Simulation summary

| formula | symmetry | functional | result | experimental value |
|---|---|---|---|---|
| β-copper(I) chloride | - | r²SCAN | density 4.28 g/cm³; cohesive energy 3.15 eV/atom | CuCl (F-43m): cohesive energy 3.16 eV per atom (heats of formation); CuCl (cubic, F-43m): density 4.14 g/cm³ (298 K) |
| RbAuBr₃ | C2/m, #12 | r²SCAN | density 5.07 g/cm³; energy above competing phases -9 meV/atom; cohesive energy 2.62 eV/atom | - |
| Hf₂BeAl₃ | P6₃/mmc, #194 | r²SCAN | density 7.68 g/cm³; energy above competing phases 31 meV/atom; cohesive energy 4.97 eV/atom; states at Fermi level 0.44 per eV per atom | - |
| CsSiF5 | Cmc21 | GGA-PBE | density 3.21 g/cm³; energy above competing phases 17 meV/atom; cohesive energy 4.72 eV/atom | - |